## InAgSeS (space group Cc), p-type carriers
HSE06 with spin–orbit coupling results
maximum S²σ/τ at 300 K: 9.4 ×10¹⁰ W/(m K² s)
maximum S²σ/τ at 600 K: 31 ×10¹⁰ W/(m K² s)
maximum S²σ/τ at 900 K: 50 ×10¹⁰ W/(m K² s)

## B1 thallium monochloride
HSE06 hybrid DFT results
optical dielectric constant: 4.04
index of refraction (n): 2.01
Δn: 0.000
reflectance R (hν < Eg): 0.113
clamped-ion polarisability: 7.74 Å³ per formula unit
measured: TlCl (Pm-3m): electronic permittivity = 5.1 (table mostly at 300 K); TlCl (cubic, Pm-3m): refractive index = 2.247 (at 589 nm)

## Mg4TiN4 (space group P-1), holes
HSE06 with spin–orbit coupling results
Seebeck coefficient α for a doping density of 1e+18/cm³ at 900 K: 822 uV/K
Seebeck coefficient α for a doping density of 1e+19/cm³ at 900 K: 624 uV/K
Seebeck coefficient α for a doping density of 1e+20/cm³ at 900 K: 426 uV/K
Seebeck coefficient α for a doping density of 1e+21/cm³ at 900 K: 229 uV/K

## PtS2 (space group R-3m), at 600 K
r2SCAN+rVV10 results
force from third-order IFCs as % of that from second-order IFCs at classical thermal displacements: 18
percentage of the inverse lifetime of heat-carrying phonons due to four-phonon collisions: 10
coherence contribution to lattice thermal conductivity in percent: 0.00

## BiGaZrO5 (space group C2/c), electrons
r2SCAN with spin–orbit coupling results
maximum S²σ/τ at 300 K: 12 ×10¹⁰ W/(m K² s)
maximum S²σ/τ at 600 K: 26 ×10¹⁰ W/(m K² s)
maximum S²σ/τ at 900 K: 35 ×10¹⁰ W/(m K² s)

## Mg4SrBa3F16 (space group Cm)
r2SCAN meta-GGA results
optical dielectric constant: 2.19
phonon contribution to the static permittivity: 9.15
index of refraction (n): 1.48
Δn: 0.027
reflectance R (hν < Eg): 0.038
clamped-ion polarisability: 23.2 Å³ per formula unit

## CuLa3SiSe7 (space group P6_3)
r2SCAN meta-GGA results
(∂Eg/∂T)_V at 300 K: -0.42 meV/K
fixed-lattice el-ph contribution to ΔEg(ZPR): -92 meV
explicit electron-phonon contribution to the Eg shift at 300 K (zero-point plus thermal): -181 meV

## CdAs2O6 (cadmium metaarsenate) (space group P-31m)
r2SCAN meta-GGA results
distance between the nearest arsenic and oxygen atoms: 1.83 Å
distance between the nearest cadmium and oxygen atoms: 2.31 Å

## GaIn7O12 (space group C2/c)
r2SCAN meta-GGA results
one-dimensional rms displacement of In atoms at 0 K: 0.032 Å
one-dimensional rms displacement of Ga atoms at 0 K: 0.037 Å
one-dimensional rms displacement of O atoms at 0 K: 0.053 Å

## Pd2BaP4 (space group I4/mmm)
r2SCAN meta-GGA results
plasma energy ħω_p along a: 3.1 eV
Drude plasma energy ħω_p in the c direction: 2.6 eV

## K2SrTa2O7 (space group I4/mmm)
r2SCAN meta-GGA results
computed minimum direct band gap with spin-orbit coupling: 3.00 eV

## AlAuSm (space group Pnma)
r2SCAN meta-GGA results
relative increase in electrical resistivity with temperature at 300 K: 0.35 % per K
ρ(77 K): 11 uOhm cm
8 nm wire resistivity at 300 K along the best of three axes: 49 uOhm cm
electronic mean free path λ at T = 300 K weighted by contribution to the current: 3.8 nm
Drude momentum relaxation time at 300 K: 7.5 fs
electronic thermal conductivity from the Wiedemann–Franz law at 300 K: 13 W m-1 K-1